First-principles data

At the optB88-vdW level, the indium copper oxide InCuO (Cmme) (P = 2.5 GPa) shows a density of electronic states g(E) within roughly 0.2 eV on either side of the Fermi level of 0.105 states/eV per atom. According to GGA-PBEsol, the tungsten manganese gallium boride WMn2GaB4 (Pmmm) has a density of electronic states g(E) within roughly 0.2 eV on either side of the Fermi level of 0.442 states/eV per atom, a spin polarization P close to the Fermi level of 2.95 %, a largest local magnetic moment (spin contribution) of 1.204 μ_B, a MAE (positive for easy axis) of 0.032 meV per atom, a K_u of 0.560 MJ/m³ and an orbital contribution to the magnetic moment of the most magnetic element of 0.002 μ_B. According to BEEF-vdW, intermetallic FePd6Ni2 (Fmmm) has a density of electronic states g(E) within roughly 0.2 eV on either side of the Fermi level of 0.851 states/eV per atom, a spin polarization P close to the Fermi level of -60.60 % and a largest local magnetic moment (spin contribution) of 3.164 μ_B. At the WC level, intermetallic Tl5Sn3 (P4/mmm) shows a density of electronic states g(E) within roughly 0.2 eV on either side of the Fermi level of 0.505 states/eV per atom. According to r²SCAN, Ga4AlN2As3 (R3m) has a density of electronic states g(E) within roughly 0.2 eV on either side of the Fermi level of 0.059 states/eV per atom. According to GGA-PBEsol, intermetallic HfCrIr6 (P4/mmm) (with the lattice vectors of HfCrPt6) has a density of electronic states g(E) within roughly 0.2 eV on either side of the Fermi level of 0.695 states/eV per atom, a spin polarization P close to the Fermi level of 26.94 %, a largest local magnetic moment (spin contribution) of 1.151 μ_B, a MAE (positive for easy axis) of -0.002 meV per atom, a K_u of -0.022 MJ/m³ and an orbital contribution to the magnetic moment of the most magnetic element of 0.048 μ_B. According to WC, intermetallic Hf6PtAl2 (P-62m) (ε_[1-100] = -0.8%, uniaxial) has a density of electronic states g(E) within roughly 0.2 eV on either side of the Fermi level of 0.879 states/eV per atom. According to HSE, iron monosilicide (FeSi) (Pm-3m) (+1.5% biaxial strain parallel to (111)) (remark: doubtful: the k-mesh, or the interpolation on it, may be too coarse) has a density of electronic states g(E) within roughly 0.2 eV on either side of the Fermi level of 0.049 states/eV per atom.